Calculated properties

HgN2 (C2/m)
functional: r2SCAN meta-GGA
remark: doubtful: two programs disagree under PBEsol
mean electronic dielectric constant ε∞: 4.688
static refractive index n(0) averaged over directions: 2.165

CaCoCu2 (R3m)
functional: DFT (PBEsol)
polycrystalline longitudinal sound velocity: 4.664 km/s
transverse sound velocity vt of the polycrystalline aggregate: 2.543 km/s
Debye temperature from elastic wave velocities: 327.4 K

AcScTeO6 (P312), +1% uniaxial strain along [0001]
functional: revTPSS
atomic volume: 15 A^3/atom

Ag2Ba2SeTeF2 (P4mm), +3% biaxial strain parallel to (100)
functional: DFT (PBEsol)
computed smallest valence-to-conduction band gap at the same k-point: 1.042 eV

Mg2SCl2 (R-3m)
functional: DFT-LDA
minimum optical phonon frequency ω_min at the Γ point (imaginary modes negative): 108.8 cm^-1

AuPS2 (Pm)
functional: r2SCAN+D3(BJ)
atomic volume: 22 A^3/atom

Cd3Zn3O2Te4 (Cm)
functional: r2SCAN meta-GGA
mean distance between the oxygen site and the 4 closest atoms: 2.181 Å

PtRhFeV (Pmmm)
functional: TM
remark: doubtful: it includes the strain energy of another functional's geometry
E_form: -0.4 eV atom⁻¹